c-CH2CH2CH2CH2CH2CH/Mo(111) | optB88-vdW//rev-vdW-DF2 (remark: the same calculation in rev-vdW-DF2 missed its lab check) | ΔEf [CH4(g)/H2(g) reference]: 3.48 eV
rearranged form of amorphous SiO2 with F, one impact of a neutral 25 eV Ar atom, incident along the normal, on a line that passes 0.56 Å from F 1.4 Å below the top and 0.92 Å from Si 2.3 Å below the top, slab at 0 K | r2SCAN+rVV10 on r2SCAN geometries (remark: not checked against measurements; one trajectory, not a mean; a learned potential made the glass) | post-impact energy of the relaxed slab and all species leaving it, kinetic energy excluded, with respect to the original slab and the isolated projectile: 3.62 eV
low-density amorphous InGaZnO4 (5.53 g/cm³), O atom (bonded to 2 Ga and 2 Zn; to 1 In, 2 Ga and 2 Zn without the defect; 3.87 Å from the defect) at an O vacancy (charge 0; the missing O was bonded to 3 In; nearest metals In at 1.8 Å, In at 2.3 Å, In at 2.3 Å, Ga at 3.6 Å and Zn at 3.6 Å) | r²SCAN (remark: not checked against measurements; a learned potential made the glass; with the core hole its sign may differ) | initial-state oxygen 1s core-electron binding energy minus its mean value in the film without defects: -0.21 eV | initial-state chemical shift of the O 1s XPS binding energy from the same atom's defect-free value: -0.34 eV
CH3F adsorbed on the Co/Si termination of CoSi(100) | RPBE//rev-vdW-DF2 (remark: the same calculation in rev-vdW-DF2 missed its lab check) | adsorption energy E_ads (negative = bound): 0.06 eV | formation energy taking CH4(g), HF(g) and H2(g) as reference states: 1.27 eV
Ni(PF3)4 adsorbate on a Ni/Si-terminated NiSi(010) slab (bulk axes b < a < c) | rev-vdW-DF2 (remark: the surface itself rearranges) | ΔZPE_ads: 0.01 eV | total net Bader charge summed over the adsorbate atoms: -0.12 e | work function change upon adsorption at one adsorbate per 1.73 nm²: -0.19 eV | top harmonic vibrational frequency of the adsorbed species: 894 cm-1
single Mo adatom on the W(110) surface alloy with 25 at.% Bi in the outermost layer | PBEsol (remark: the same calculation in r2SCAN+rVV10 missed its lab check on metal adatoms; the adatom is metastable, as it's lower once it enters or rearranges the surface; the added element's arrangement is assumed) | adsorption energy referenced to the isolated gas-phase atom (negative if bound): -5.110 eV
La-doped wurtzite GaN with La on 33.3% of cation sites, (0001) layer biaxially strained by -2%, one quasi-random Ga32La16N48 structure, one polar domain | r2SCAN+rVV10 (remark: not checked against measurements; functionals disagree widely) | 33 component of the piezoelectric stress tensor e: 0.25 C/m²
hydrogen interstitial defect in amorphous In-Ga-Zn oxide of metal composition In:Ga:Zn = 2:1:1, 171-atom supercell, sample 3 | HSE06 (remark: a learned potential made the glass; the activation energy is too high, to judge by measurements) | effective long-range hopping barrier with the deepest site as energy zero, charge +1: 1.53 eV